DFT results

β-Si₃N₄, substitutional As on the N site, charge -1, spin 1/2, on the N site with 3 Si at a mean 1.74 Å, about C1 symmetry, nucleus: N with 3 Si at 1.70 to 1.77 Å, 1.77 Å from the atom with the most spin / DD-PBE0 on HSE06 geometries (remark: this charge is never the stable one) / a_iso(¹⁴N): 49.3 MHz / ¹⁴N anisotropic hyperfine constant b (A∥ = a + 2b): 1.76 MHz / quadrupolar coupling constant C_Q for nitrogen-14: -2.36 MHz / net unpaired spin inside the atomic Voronoi polyhedron: 0.057 electrons